Simulation summary

## W(CH3)3(CH) adsorbed on W(110)
rev-vdW-DF2 results
nearest-neighbour distance from adsorbate W to surface W: 2.63 Å
shortest C-W distance (adsorbate C, surface W): 2.19 Å
shortest H-W distance (adsorbate H, surface W): 2.01 Å
longest tungsten-carbon bond length in the adsorbate: 2.17 Å
longest carbon-hydrogen bond length in the adsorbate: 1.17 Å

## cyclo-CH₂CH₂CH₂CH₂CH₂CH₂ adsorption structure on TiN(100) with N/Ti surface termination
rev-vdW-DF2 results
internal C-C bond length of the adsorbate: 1.53 Å

## amorphous In-Ga-Zn-O (In:Ga:Zn = 1:1:4), In atom (neighbours O at 2.09, 2.11, 2.11, 2.16 and 2.22 Å; nearest metal Zn at 2.96 Å; 4.81 Å from the defect) at an O vacancy holding one H (charge 0; as H on metal; the missing O was bonded to 1 Ga and 2 Zn; nearest metals Ga at 1.8 Å, Zn at 1.9 Å, Zn at 2.1 Å, Zn at 3.2 Å and Zn at 3.2 Å)
r²SCAN results
remark: not checked against measurements; a learned potential made the glass; this method's Ga and In couplings were 30 to 70% too small in two measured radicals; the isotropic part lacks core polarization; this form is never the stable one in HSE06
¹¹⁵In isotropic hyperfine coupling constant: 86.9 MHz
weakest principal hyperfine coupling to the indium-115 nucleus: 83.9 MHz
¹¹⁵In HFCC (intermediate-magnitude principal component): 84.3 MHz
principal ¹¹⁵In hyperfine coupling constant of greatest magnitude: 92.5 MHz

## polar orthorhombic (Pca21) ZrO2 with La on 3.12% of the cation sites and Ta on 3.12% of the cation sites, stress-free, one quasi-random Zr30LaTaO64 cell
r2SCAN+rVV10 results
mean q_B(La): 2.15 e
mean q_B(Zr): 2.69 e
mean q_B(Ta): 3.03 e
mean q_B(O): -1.34 e